{"compound": "InGaZnO4 (amorphous)", "system": "In atom (with a share of the trapped electrons; neighbours O at 2.13, 2.13, 2.15 and 2.34 Å; nearest metal In at 2.92 Å; 5.3 Å from the defect) at interstitial H (charge -1; as a hydroxyl; nearest metals Zn at 2.4 Å, Ga at 2.6 Å, In at 2.6 Å, In at 2.9 Å and Zn at 3.2 Å)", "method": "r2SCAN meta-GGA", "remark": "a learned potential made the glass; it may ionize in a larger cell; metals trap two of the electrons, and in HSE06 such forms are almost never as stable as charge +1; includes a lasting rearrangement of the glass", "gain of s electrons in the atom's sphere (relative to the same atom without the defect)": 0.07}
{"compound": "fifth intermediate in the aqueous cleavage of the Si-N bond of Si(NHSiH3)2F-NHSiH3 (a cluster model of silicon nitride) by water (helped by NH4⁺)", "system": "3 further explicit waters, etchant at 1 mol/L, associative path; at this point: adduct", "method": "ωB97M-V/SMD//B3LYP-D4", "Si-N Wiberg bond order (bond to the leaving group)": 0.44, "intrinsic atomic orbital charge on the central Si [e]": 1.78, "intrinsic atomic orbital charge on the leaving N [e]": -0.94, "Si-O Wiberg bond order (new bond)": 0.67}
{"compound": "IrCl3 + B → IrCl2 + BCl reaction with all species adsorbed on Ir(111)", "method": "harmonic transition-state theory on RPBE//rev-vdW-DF2", "log10 of the forward rate constant in s⁻¹ (200 °C, per site at unit coverages)": 4.9, "log10 of the forward rate constant in s⁻¹ (300 °C, per site at unit coverages)": 6.3, "log10 of the forward rate constant in s⁻¹ (400 °C, per site at unit coverages)": 7.3}
{"compound": "tungsten carbide (WC)", "space_group": "P-6m2, No. 187", "system": "Ni_{C}, element-rich limits at μi = μi(pure element) or where a vacancy formation energy reaches zero, other compounds neglected", "method": "PBEsol on r2SCAN geometries", "remark": "not checked against measurements", "solution energy (W-rich, Ni from bulk Ni) [eV]": 5.01, "solution energy (C-rich, Ni from bulk Ni) [eV]": 5.50}